First-principles data

Task: estimate the HSE06@PBE result for a 2D form of sodium hexachloroniobate(V) (+3% biaxial strain in its plane).
Answer: IP 8.69 eV

Q: What does DFT-PBEsol give for a 2D form of HfSeO (+1% biaxial strain in its plane) (remark: doubtful)?
A: The IP is 3.67 eV.

Task: estimate the DFT (LDA) result for a sheet of Hf2ZrTiN4Br4 (+1.5% biaxial strain in its plane) (remark: doubtful).
Answer: IP 6.64 eV

Task: estimate the revTPSS result for a 2D form of BiAsSe$_{2}$Te.
Answer: IP 5.57 eV

Task: estimate the DFT-r2SCAN result for a 2D form of gallium monoselenide.
Answer: IP 6.07 eV

Q: What does DFT-r2SCAN give for a 2D form of tellurium(I) iodide (-0.75% biaxial strain in its plane)?
A: The IP is 5.58 eV.

Task: estimate the PW91 result for a 2D form of Mg$_{2}$CaBr$_{6}$.
Answer: IP 7.43 eV

Q: What does DFT-PBE give for a sheet of SnSe (on the lattice of GeSe)?
A: The IP is 4.03 eV.

Task: estimate the DFT-PBE result for a 2D form of InBi$_{2}$SbSe$_{6}$ (remark: doubtful).
Answer: IP 5.49 eV

Task: estimate the HSEsol result for a sheet of Hf3S5Te.
Answer: IP 5.52 eV

Q: What does vdW-DF-C09 give for a 2D form of ZrSSe (+0.8% biaxial strain in its plane) (remark: doubtful)?
A: The IP is 5.78 eV.

Task: estimate the DFT-PBEsol result for a 2D form of cadmium diiodide (+2% biaxial strain in its plane).
Answer: IP 6.43 eV

Task: estimate the DFT-HSE06 result for a 2D form of CoPS$_{4}$.
Answer: IP 6.53 eV

Task: estimate the DFT-HSE06 result for a 2D form of In$_{3}$SbTe$_{6}$ (on the lattice of Bi3SbTe6) (remark: doubtful).
Answer: IP 5.61 eV

Task: estimate the DFT-PBEsol result for a 2D form of ordered Mo$_{0.25}$W$_{0.75}$S$_{0.5}$Se$_{1.5}$ (+2% biaxial strain in its plane) (remark: doubtful).
Answer: IP 5.55 eV

Task: estimate the DFT-HSE06 result for a sheet of MgSn3O4 (remark: doubtful).
Answer: IP 5.92 eV